With DFT (LDA), we obtain for C1 Mg1 Ti3 [Pm3̄m] a DOS near EF (about ±0.2 eV) of 0.621 states/eV per atom.
With DFT (r2SCAN), we obtain for Au1 Ni2 Sn4 [R3̄m] (+3.6% equibiaxial strain in (112̄0), other strain components zero) a DOS near EF (about ±0.2 eV) of 0.402 states/eV per atom, an energy difference ΔE with respect to the unstrained lattice of 32.85 meV/atom and a mean biaxial stress (tension positive) of 6.702 GPa.
With DFT (r2SCAN), we obtain for Ir7 Ti1 [Fm3̄m] a DOS near EF (about ±0.2 eV) of 0.683 states/eV per atom, a Hill shear modulus of 214.5 GPa, an isotropic Young's modulus in the Voigt–Reuss–Hill (VRH) scheme of 534.5 GPa, an elastic modulus C11 of 571.6 GPa, an elastic modulus C12 of 239.7 GPa and an elastic modulus C44 of 254.8 GPa.
With OFR2, we obtain for Cu1 Ni2 Sn2 [P3m1] a DOS near EF (about ±0.2 eV) of 0.353 states/eV per atom.
Calculations on Al1 Cu1 Ni2 [P4/mmm] with DFT (LDA) yield a DOS near EF (about ±0.2 eV) of 0.246 states/eV per atom and a Fermi-surface average of vF of 4.771 10⁵ m/s.
With hybrid DFT (HSE06), we obtain for InBi [P4/nmm] (-2% uniaxial strain along [110]) (remark: doubtful: the k-mesh, or the interpolation on it, may be too coarse) a DOS near EF (about ±0.2 eV) of 0.122 states/eV per atom.
Calculations on Nb1 Se6 W2 [Cm] with optB88-vdW yield a DOS near EF (about ±0.2 eV) of 0.417 states/eV per atom.
Calculations on Sc1 Zr5 [Cm] (under an applied pressure of 2 GPa) with DFT (r2SCAN) yield a DOS near EF (about ±0.2 eV) of 0.694 states/eV per atom.
With DFT (r2SCAN), we obtain for FeCo4Pt [F-43m] a DOS near EF (about ±0.2 eV) of 0.813 states/eV per atom, a spin polarization near the Fermi level of -67.10 %, a Hill shear modulus of 77.06 GPa, an isotropic Young's modulus in the Voigt–Reuss–Hill (VRH) scheme of 206.1 GPa, an elastic modulus C11 of 302.5 GPa and an elastic modulus C12 of 164.9 GPa.
With TM, we obtain for In1 Mn2 Ti1 [P4/mmm] (remark: doubtful) a DOS near EF (about ±0.2 eV) of 0.457 states/eV per atom, a Fermi-surface average of vF of 2.471 10⁵ m/s, a spin polarization near the Fermi level of -39.64 % and a max. atomic spin moment ms of 2.161 Bohr magnetons.
With HISS+SOC, we obtain for Cu4 Ni1 Pt2 Rh1 [I4/mmm] (under biaxial strain of -1.5% in the (001) plane) (remark: doubtful: the cells may be in different spin or electronic states, so their differences needn't come from the stated change) a DOS near EF (about ±0.2 eV) of 0.539 states/eV per atom, an energy difference ΔE with respect to the unstrained lattice of 0.183 meV/atom and a mean biaxial stress (tension positive) of -1.075 GPa.
Calculations on Ru2Co3PtAl2 [Pmmm] with DFT-PBEsol (remark: doubtful: it relaxed to a cell whose proportions differ from the given one's by over 8%) yield a DOS near EF (about ±0.2 eV) of 1.086 states/eV per atom.